* In$_{7}$SbSi$_{8}$O$_{28}$ (No. 5), wavelength: 345, thickness: 1000, diameter: 30, bias: 2, gap: own, bands: semilocal: AMSET (on r²SCAN's bands) μ$_{e}$ in the photodiode 21.8 cm²/(V s), μ$_{h}$ (photodiode) 0.4 cm²/(V s)